Within DD-PBE0 on HSE06 geometries, Sc on Hf's site next to a vacancy of O in HfZrO4 (space group Pc) (polar orthorhombic phase, Hf and Zr in alternate (001) planes, charge 0, spin 1/2, on the O site with 2 Hf and 1 Zr at a mean 2.11 Å, about C1 symmetry, nucleus: Zr with 7 O at 2.04 to 2.28 Å, 3.54 Å from the atom with the most spin) (remark: the isotropic part is numerically unsure by about 3 MHz; the isotropic part lacks core polarization) is found to have an a_iso(⁹¹Zr) of -11.8 MHz.